Ti2Se3S in R-3m, (01-12) surface | RPBE | E_ads(H) from RPBE -0.35 eV | adsorption energy of OH calculated with the RPBE functional 0.04 eV | ΔE_H* − ΔE_OH* from RPBE -0.39 eV
Ti₃Au₂ZnGa₆(1 1 3) slab in P4/mmm, #123, slab: large | RPBE | E_ads(H) from RPBE -0.06 eV
LaPd₂Ga₃(10-10) slab in P6/mmm, #191 | RPBE | E_ads(H) from RPBE -0.28 eV | adsorption energy of CO calculated with the RPBE functional -0.73 eV | ΔE_H* − ΔE_CO* from RPBE 0.45 eV
YRhTe in F-43m, (110) surface | RPBE | E_ads(H) from RPBE -0.21 eV
Ni3SnGe in Pnma, (001) surface | RPBE | E_ads(H) from RPBE -0.48 eV | E_ads(Cl) from RPBE -0.73 eV | hydrogen adsorption energy minus chlorine adsorption energy calculated with the RPBE functional 0.25 eV
Sc₃Hf₄TaN₈(01-12) slab in R-3m, #166 | RPBE | E_ads(H) from RPBE -0.47 eV
Ti₂Co₉Al(1 1 3) slab in P4/mmm, #123 | RPBE | E_ads(H) from RPBE -0.68 eV | E_ads(N) from RPBE -1.08 eV | hydrogen adsorption energy minus nitrogen adsorption energy calculated with the RPBE functional 0.40 eV
Ca₂HfO₄(0 1 0) slab in Pbam, #55 | RPBE | E_ads(H) from RPBE 1.04 eV
Ru2MnGe in Fm-3m, (110) surface | RPBE | E_ads(H) from RPBE -0.56 eV | E_ads(S) from RPBE -2.02 eV | hydrogen adsorption energy minus sulfur adsorption energy calculated with the RPBE functional 1.46 eV
NdRu₂Ge₂(0 0 1) slab in I4/mmm, #139 | RPBE | E_ads(H) from RPBE 0.20 eV | E_ads(S) from RPBE -1.23 eV | hydrogen adsorption energy minus sulfur adsorption energy calculated with the RPBE functional 1.44 eV
Ti3Ta18Nb3Hg5Cd in Cmm2, (001) surface | RPBE | E_ads(H) from RPBE -0.05 eV | adsorption energy of OH calculated with the RPBE functional 0.21 eV | ΔE_H* − ΔE_OH* from RPBE -0.26 eV
TaRu2 in Pnma, slab: large | RPBE | E_ads(H) from RPBE -0.66 eV
Zr₃PS₄(0001) slab in R-3m, #166 | RPBE | E_ads(H) from RPBE 0.67 eV | E_ads(O) from RPBE 1.27 eV | hydrogen adsorption energy minus oxygen adsorption energy calculated with the RPBE functional -0.61 eV
Co₄GaGeAs₂(0 1 1) slab in Pm, #6 | RPBE | E_ads(H) from RPBE -0.33 eV
Ca6HfS8 in Fm-3m, (110) surface | RPBE | E_ads(H) from RPBE 1.32 eV
B2 FeCo in Pm-3m, (110) surface, slab: large | RPBE | E_ads(H) from RPBE -0.46 eV | E_ads(N) from RPBE -0.37 eV | hydrogen adsorption energy minus nitrogen adsorption energy calculated with the RPBE functional -0.09 eV
TmNi2P2 in I4/mmm, (103) surface | RPBE | E_ads(H) from RPBE 0.33 eV | E_ads(S) from RPBE -1.23 eV | hydrogen adsorption energy minus sulfur adsorption energy calculated with the RPBE functional 1.56 eV
Ni₄Ga₃Sb(10-11) slab in R3, #146 | RPBE (remark: relaxed again to a volume 9% larger than its try's) | E_ads(H) from RPBE -0.11 eV
copper aluminum telluride(1 1 0) slab in I-42d, #122 | RPBE (remark: relaxed again to a volume 8% larger than its try's) | E_ads(H) from RPBE 0.41 eV | adsorption energy of CO calculated with the RPBE functional -0.48 eV | ΔE_H* − ΔE_CO* from RPBE 0.90 eV
Pt8Al in Cmmm, (191) surface | RPBE | E_ads(H) from RPBE -0.35 eV | adsorption energy of OH calculated with the RPBE functional 0.09 eV | ΔE_H* − ΔE_OH* from RPBE -0.44 eV
Ni2GaAl in P4/mmm | RPBE | E_ads(H) from RPBE -0.22 eV | adsorption energy of CH₃ calculated with the RPBE functional 1.14 eV | ΔE_H* − ΔE_CH₃* from RPBE -1.36 eV
UPt₇Hg₂(1 0 0) slab in C2/m, #12 | RPBE | E_ads(H) from RPBE -0.07 eV | E_ads(S) from RPBE -0.30 eV | hydrogen adsorption energy minus sulfur adsorption energy calculated with the RPBE functional 0.23 eV
Cs₂PdAu₂(0 0 1) slab in Immm, #71 | RPBE (remark: relaxed again to a c axis 9% longer than its try's) | E_ads(H) from RPBE -0.03 eV
CoNiGa2Ge in P3m1, (11-20) surface | RPBE | E_ads(H) from RPBE -0.14 eV | adsorption energy of OH calculated with the RPBE functional 0.06 eV | ΔE_H* − ΔE_OH* from RPBE -0.20 eV